DFT results

Compound  Space group  Functional  Volumetric mass density [g/cm³]  Mean nearest-neighbor separation [Å]  a-axis length [Å]  c-axis length [Å]  Mean nearest-neighbour (NN) distance of cesium for a coordination number of 12 [Å]
Cs2NbCl4Br2  I4/mmm  DFT (r2SCAN)  3.748  2.745  7.501  10.40  3.731